When Cl substituting for Te in HgTe (P3221) (under +2.25% of biaxial strain in the (0001) plane, 1 in 12) is calculated with r²SCAN (remark: doubtful), the substitution energy is -0.2 eV.